With Boltzmann equation in PET-MAD, on a structure that the potential relaxed and DFT didn't, we obtain for Ga3MgGeN5 in C2221, No. 20 (temperature: 300) a share of the heat-carrying phonons' scattering that is by four-phonon collisions at 300 K by the Boltzmann equation in a learned potential of 2.6 %, a free path beyond which half of the heat is carried at 300 K by the Boltzmann equation in a learned potential of 297.1 nm, a lattice thermal conductivity along a at 300 K by the Boltzmann equation in a learned potential of 91.06 W/(m K), a lattice thermal conductivity along b at 300 K by the Boltzmann equation in a learned potential of 76.63 W/(m K) and a lattice thermal conductivity along c at 300 K by the Boltzmann equation in a learned potential of 94.80 W/(m K).

With Boltzmann equation in PET-MAD, on a structure that the potential relaxed and DFT didn't, we obtain for Si31C33 in P-43m, No. 215 (temperature: 300) a share of the heat-carrying phonons' scattering that is by four-phonon collisions at 300 K by the Boltzmann equation in a learned potential of 1.5 %, a free path beyond which half of the heat is carried at 300 K by the Boltzmann equation in a learned potential of 650.4 nm, a lattice thermal conductivity along a at 300 K by the Boltzmann equation in a learned potential of 262.92 W/(m K), a lattice thermal conductivity along b at 300 K by the Boltzmann equation in a learned potential of 262.92 W/(m K) and a lattice thermal conductivity along c at 300 K by the Boltzmann equation in a learned potential of 262.92 W/(m K).